Crystal, Space group, Method, Volume [Å³/atom]
W2CoPt, Pmm2, GGA-PBEsol, 14